First-principles data

crystal & symmetry & case & method & remark & magnetic moment of the magnesium atom on the lattice site closest to the fault [Bohr magnetons] & magnetic moment of the magnesium atom at a site remote from the fault plane [Bohr magnetons] \\
\hline
Ti & P63/mmc & Mg on Ti's site at the top of the slip by 1/3[-12-10] on (10-10) & DFT-r2SCAN & this method probably overstates the magnetism & 0.02 & 0.00 \\